1. YAlSbAsO8 in I-4m2: r2SCAN meta-GGA (remark: without LO-TO splitting) top zone-centre optical mode 983 1/cm
2. Te4As3PI4 in No. 156: rVV10 directionally averaged hole effective mass (harmonic mean) 0.390 m0, arithmetic mean of the Voigt and Reuss shear moduli 16.13 GPa, Hill-averaged Young's modulus 40.77 GPa, single-crystal elastic constant C11 65.85 GPa, single-crystal elastic constant C12 18.74 GPa, single-crystal elastic constant C13 16.31 GPa
3. KHBr2 in No. 166, -3.6% uniaxial strain along [1-100], other dimensions held: PET-OMat-S (machine-learned potential) lowest zone-center optical phonon frequency (negative if imaginary) 53.73 1/cm
4. ordered In0.8Al0.2As0.8Sb0.2 in No. 160: PET-OMat-S (machine-learned potential) (remark: without LO-TO splitting) top zone-centre optical mode 336 1/cm